| Formula | Space group | Case | expt. | Functional | Remark | Electron work function [eV] |
|---|---|---|---|---|---|---|
| AlGaAs₂ | Imm2, #44 | (100) facet, 7.4 Å thick film | - | PBEsol | - | 5.37 |
| Zn₈Cu | I4/mmm, #139 | (110) facet, 11.4 Å thick film | - | HSE06 | - | 4.32 |
| SnIn₂Ni₆Sb | P-6m2, #187 | (11-20) facet, 6.2 Å thick film | - | LDA | - | 4.78 |
| IrTi₃ | Fm-3m, #225 | (110) facet, 8.8 Å thick film | - | r2SCAN | - | 4.30 |
| CrTi₂Zr₂N₅ | I4/mmm, #139 | (110) facet, 4.4 Å thick film | - | r2SCAN | - | 2.34 |
| Au2Cu8Ge | - | (100) film, about 13 Å thick (on the ordered crystal's own axes), with Hg for the outermost Au | - | HSE06 | - | 4.63 |
| Ti4TaRu | C2/m | (110) surface, 11.6 Å film | - | LDA | - | 3.70 |
| W₃TiN₄ | Imm2, #44 | (100) facet, 7.1 Å thick film | - | PBEsol | - | 4.54 |
| Ni₂CoFe₂Mn | P4/mmm, #123 | (110) facet, 3.4 Å thick film | - | r2SCAN | - | 4.66 |
| CrMgF₆ | P312, #149 | (11-20) facet, 9.6 Å thick film | - | PBEsol | - | 8.18 |
| Mo₅V | Cmmm, #65 | (100) facet, 6.6 Å thick film | - | PBEsol | - | 4.80 |
| HfV6Ge6 | P6/mmm | (10-11) surface, 11.7 Å film | - | PBEsol | - | 4.46 |
| FeScSi | I4/mmm, #139 | (100) facet, 7.7 Å thick film | - | HSE06 | doubtful | 4.08 |
| Y3PdAl3Si2 | P-62m | (10-10) surface, 11.8 Å film | - | HSEsol | - | 2.92 |
| VInCsCl₆ | P312, #149 | (11-20) facet, 9.8 Å thick film | - | r2SCAN | not the ground state; doubtful: the cell's symmetry or starting geometry may have kept it from a lower structure | 4.92 |
| hcp elemental tin | - | (11-20) facet, 8.4 Å thick film | Sn (β (white), I41/amd): work function = 4.42 eV (photoelectric) | vdW-DF2 | - | 4.32 |
| PdV₄ | Fmmm, #69 | (010) facet, 8.5 Å thick film | - | r2SCAN+D3(BJ)-ATM | - | 4.83 |
| Pd₄Pt₅Rh | P4/mmm, #123 | (101) facet, 10.9 Å thick film | - | PBEsol | - | 5.13 |
| HfPtGe | Pnma | (001) surface, 7.6 Å film | - | mBEEF | - | 3.76 |
| ZnAu₄Ge | Fddd, #70 | (100) facet, 9.4 Å thick film | - | LDA | - | 4.76 |
| SnAsSe3 | P63mc | sheet, 3 layers | - | r2SCAN | - | 5.12 |
| InBi₃Sb₂Te₉ | - | tin at the antimony position (Sn_Sb) (site 2 of 2) in a sheet, 1/4 substitution | - | r2SCAN | doubtful | 5.16 |
| SnOsNbLi | F-43m, #216 | (110) facet, 11.1 Å thick film | - | r2SCAN+D3(BJ)-ATM+SOC | - | 3.93 |
| ZnIr₂V | P4/mmm, #123 | (110) facet, 3.9 Å thick film | - | PBEsol | - | 4.92 |
| CuPt₂ | I4/mmm, #139 | (001) facet, 22.3 Å thick film | - | LDA+SOC | - | 6.02 |
| RhRu₅Ta₆ | - | (100)-oriented slab, ~12 Å thick ({110} of the parent tetragonal lattice), outermost Ru replaced by Fe | - | HSE06 | doubtful | 4.38 |
| La3GaSi | P21/m | (010) surface, 4.9 Å film | - | HSE06 | - | 2.78 |
| Al₂Mo | Cmcm, #63 | (001) facet, 7.3 Å thick film | - | LDA | - | 4.54 |
| Hf2Si | P-62m | (10-10) surface, 18.8 Å film | - | WC | - | 3.89 |
| Co₂RuMo₃Si₃ | P3m1, #156 | (11-20) facet, 3.9 Å thick film | - | r2SCAN+rVV10 | - | 4.49 |
| ScIrAl2 | Cmcm | (001) surface, 10.5 Å film | - | TM | - | 4.02 |
| MgPtNiAl | F-43m | (110) surface, 8.5 Å film | - | PBEsol | - | 4.41 |